Computed values

[r²SCAN+rVV10//rev-vdW-DF2] the reaction Ti(N(CH3)2)2Cl2* → Ti(N(CH3)2)2Cl* + Cl* on Al-terminated γ-TiAl(110) precovered with 7.3 CH3 per nm², 1.37 nm² cell (remark: the same calculation in rev-vdW-DF2 missed its lab check on clean surfaces' barriers; the surface itself rearranges; the layer rearranges into a lower form than its reference; an adsorbed state may be short-lived; the barrier may be far too high, as the path may not begin at the reactant's lowest pose; counts from the reactant's rearranged layer; the slab's lower magnetic state isn't used): activation barrier relative to the adsorbed reactant = 0.50 eV
[DFT (r2SCAN)] alpha-Ge, Rh_Ge defect, global-minimum configuration found for each charge state: V_rel (q = 0) = -3.5 Å3, (dE_f/dε_∥)_min over orientations, (001) biaxial strain, tension positive, q = 0 = -13 meV/%, max. slope of formation energy vs. (001) biaxial tensile strain across orientational variants of the defect, charge 0 = 37 meV/%, rate of change of the formation energy with uniaxial-stress tensile strain along [110], q = 0, lowest value over orientations = -48 meV/%, strain derivative of the defect formation energy for uniaxial stress along [110] (tensile strain positive), charge state 0, maximum over defect orientations = 35 meV/%
[harmonic transition-state theory on rev-vdW-DF2] AlHF2* → AlHF* + F* on Ir(111) (remark: this method missed its lab check on barriers; a bond is so stretched that an adsorbate may be little more than its pieces; no saddle was found on the path): 200 °C forward rate constant, log10(k/s⁻¹) = 1.2, 300 °C forward rate constant, log10(k/s⁻¹) = 3.3, 400 °C forward rate constant, log10(k/s⁻¹) = 4.9
[DD-RSH-CAM] Si2CN4 (space group No. 41), Na_Si defect: shortest Na–N separation, defect charge -2 = 2.22 angstrom, sodium displacement from the lattice site in the -2 charge state = 0.85 angstrom, shortest Na–N separation, defect charge -3 = 2.22 angstrom, sodium displacement from the lattice site in the -3 charge state = 0.68 angstrom
[TASK on r²SCAN+rVV10 geometries] short-circuited RuAl(110)/Hf0.5Zr0.5O2(001)/RuAl(110) capacitor with a ferroelectric Pca2_1 film, 10 cation layers, ordered cation arrangement, CsCl-type RuAl pseudomorphic to the film, single ferroelectric domain, abrupt junctions, P relative to centrosymmetric cubic fluorite (remark: the same calculation in r2SCAN+rVV10 missed its lab check; includes any change in the interface's bonding): ΔΦ_B for electrons (P away from electrode − P toward electrode) = -0.05 eV
[r²SCAN+rVV10] vitreous LaAlO3, reaction Al-O + H2O → Al-OH + H-O of one molecule with one Al-O bond, final (product) state at a representative Al–O bond (1.73 Å), attacked Al environment 4 O, leaving O environment 2 Al + 2 La at 84°, 118° and 131° to the bond (remark: a learned potential made the glass; other bonds change too; the attacked bond doesn't fully break): r(Al_attacked–O_leaving) = 1.88 angstrom, distance from the molecule-derived O to the attacked Al site = 2.02 angstrom, distance of the transferred hydrogen atom from the molecule's oxygen atom = 3.07 angstrom, distance d(O–H) between the leaving and transferred atoms = 1.03 angstrom
[LAK on r²SCAN geometries] amorphous In-Ga mixed oxide with a molar In-to-Ga ratio of 1:2, O atom (neighbours Ga at 1.80 Å (which has 3 O), In at 2.10 Å (6 O), In at 2.24 Å (7 O); 2.86 Å from the defect) at an O vacancy with one H 2.4 Å away (charge 0; as H on metal; the missing O was bonded to 2 In and 1 Ga; the metals nearest to the vacant site are Ga at 1.7 Å, In at 2.0 Å, In at 2.6 Å, In at 3.1 Å and Ga at 3.5 Å) (remark: a learned potential made the glass; this form is never the stable one in HSE06): local s spin magnetization inside the PAW sphere = 0.006 electrons, p-projected spin density integrated over the atomic PAW sphere = 0.054 electrons
[r²SCAN+rVV10] a shorted capacitor of wurtzite Al0.67Sc0.33N (0001) on Pt(111) and under Au(111), 8 cation planes thick, ordered alloy with zigzag chains of the rarer cation, fcc Pt and fcc Au strained to fit the film, abrupt single-domain model, polarized away from the top interface, at the interface that the polarization points toward (remark: not checked against measurements): interlayer spacing between the last cation layer of the film and the first electrode layer = 2.40 angstrom, rumpling of the electrode's first atomic plane = 0.13 angstrom, net Bader charge on the half of the electrode adjacent to the interface = -5.24 e/nm², average Bader charge of the film's outermost N atoms = -2.19 e, maximum N–cation rumpling at the film's termination (positive for N outward) = -0.42 angstrom
[hybrid DFT (HSE06)] interstitial H near the interface of pseudomorphic Si on Si0.75Ge0.25(001), 4.1 Å from interface 1 into the Si, q = +1: bonded to 2 Si, q = -1: bonded to 1 Si (remark: one site in one model; a metastable level; this method missed its lab check): vertical charge transition level above the Si0.75Ge0.25 VBM (charge 0 → +1) = 0.64 eV, reorganization energy in the final charge state, q = 0 → +1 = 0.05 eV, ΔQ = (Σ m_i ΔR_i²)^½ between charge states +1 and 0 = 0.8 amu^½ Å
[r²SCAN on r²SCAN+rVV10 geometries] 2H-WS2:Cl (P63/mmc, [Cl] = 3.7×10²⁰ cm⁻³, 1% of S sites), bulk vdW solid, neutral dopant array, undoped-host lattice parameters from r2SCAN+rVV10, site point group m, SOC off (remark: not checked against measurements; another form is close in energy, and other methods may prefer it): doped-to-undoped conduction band velocity ratio at the filling level for one electron per dopant, corrected for supercell band folding = 0.94, unfolded conduction-band spectral weight at the Fermi level expected for one electron per dopant = 81 %, Cl contribution to the conduction band at the energy reached by filling it with one electron per dopant = 1.8 %, site-projected conduction-band weight (replaced atom, before doping, at the level reached with one electron per dopant) = 0.3 %
[RPBE//rev-vdW-DF2] reaction Al(C2H5)* → Al* + C2H5* on Al-terminated Ni2Al3(10-11) (remark: the barrier may be too low, as DFT didn't follow the whole path): activation barrier relative to the adsorbed reactant = 0.97 eV
[r²SCAN with a full core hole] a-InGaZnO (In:Ga:Zn = 5:1:6), O atom (neighbours Zn at 2.00 Å (which has 4 O), In at 2.09 Å (4 O), Zn at 2.11 Å (4 O), In at 2.30 Å (6 O); 2.69 Å from the defect) at an O vacancy (charge +2; the missing O was bonded to 2 In and 2 Zn; nearest metals Zn at 2.1 Å, In at 2.2 Å, In at 2.3 Å, Zn at 2.4 Å and Zn at 3.2 Å), smeared by 1 eV, energy axis anchored to the peak position measured for ZnO (remark: such values missed their lab check; a learned potential made the glass): O K-edge absorption threshold (taken at a cross-section of 0.25 Mb) = 531.37 eV, center of gravity of the O K-edge absorption from 528 to 548 eV = 538.23 eV, position of the only O K-edge absorption peak = 534.0 eV